DFT results

HSE03 run on InGaSe2, sheet finished: calculated widest gap near the Fermi level = 2.158 eV, calculated gap between filled and empty levels = 2.158 eV
DFT (LDA) run on PtMg2O4 (Imma, No. 74) finished: calculated widest gap near the Fermi level = 1.024 eV, calculated gap between filled and empty levels = 1.024 eV
HSE06@PBE run on Ga2InYO6 (R3, No. 146) finished: calculated widest gap near the Fermi level = 3.663 eV, calculated gap between filled and empty levels = 3.663 eV
PBE+D3 run on Ga4SbP3 (P-43m), Se substituting for P, 1 in 12 finished: calculated widest gap near the Fermi level = 0.238 eV, calculated gap between filled and empty levels = 0.000 eV
r²SCAN+rVV10 run on AlGaCu2Se4 (I-4, No. 82), As_{Se}, 1 in 16 finished: calculated widest gap near the Fermi level = 1.023 eV, calculated gap between filled and empty levels = 0.000 eV; vs experiment: undoped CuAl0.5Ga0.5Se2 (alloy): band gap 2.21 eV (single crystal, 10 K, from A exciton series, wavelength-modulated reflectivity)
hybrid DFT (HSE06) run on w-BN (P63mc), neutral B vacancy, under +1.5% of biaxial strain in the (0001) plane, 48-atom cell finished: calculated widest gap near the Fermi level = 4.564 eV, calculated gap between filled and empty levels = 1.999 eV, net spin moment of the cell = 3 μB, largest spin moment on one atom = 0.480 μB; vs experiment: undoped BN (hexagonal, P63/mmc): band gap 6.5 eV (approximate value)
DFT (PBE) run on Si6GeC5 (P31m, No. 157), N_{C} (site 1 of 2), 1 in 15 finished: calculated widest gap near the Fermi level = 1.542 eV, calculated gap between filled and empty levels = 0.000 eV
hybrid DFT (HSE06) run on Ba2NaAgCu2O4 (P-1) finished: calculated widest gap near the Fermi level = 3.033 eV, calculated gap between filled and empty levels = 3.033 eV